{"formula": "monoclinic Ba₃Er₂Cu₂PtO₁₀", "sg": "No. 12", "xc": "r2SCAN", "electron m* (∥ b) [m_0]": 17, "a-axis electron effective mass [m_0]": 20}
{"formula": "rhombohedral CdTe", "sg": "No. 166", "xc": "r2SCAN+rVV10", "electron effective mass in the ab plane [m_0]": 0.12, "electron effective mass me* along the c direction [m_0]": 3.8, "measured": "CdTe (zincblende, F-43m): electron mass 0.1 m_e (300 K), electron mass 0.11 m_e (300 K)"}
{"formula": "tetragonal ZnGa₂S₄", "sg": "No. 111", "xc": "r2SCAN", "electron effective mass in the ab plane [m_0]": 0.24, "electron effective mass me* along the c direction [m_0]": 0.27}
{"formula": "tetragonal Cu₂MnSiS₄", "sg": "No. 121", "xc": "r2SCAN", "electron effective mass in the ab plane [m_0]": 4.3, "electron effective mass me* along the c direction [m_0]": 10}
{"formula": "monoclinic CaTi₃O(PO₄)₃", "sg": "No. 11", "xc": "r2SCAN+U", "electron m* (∥ b) [m_0]": 1.5}
{"formula": "orthorhombic MgScInS₄", "sg": "No. 74", "xc": "r2SCAN", "a-axis electron effective mass [m_0]": 0.22, "electron effective mass me* along the c direction [m_0]": 0.26, "electron m* (∥ b) [m_0]": 0.34}
{"formula": "orthorhombic CsCdHSe₂", "sg": "No. 67", "xc": "r2SCAN+rVV10", "a-axis electron effective mass [m_0]": 0.24, "electron m* (∥ b) [m_0]": 0.25, "electron effective mass me* along the c direction [m_0]": 0.26}
{"formula": "rhombohedral Cs₃Ce₃PaSe₈", "sg": "No. 166", "xc": "r2SCAN+rVV10", "electron effective mass in the ab plane [m_0]": 35, "electron effective mass me* along the c direction [m_0]": 39}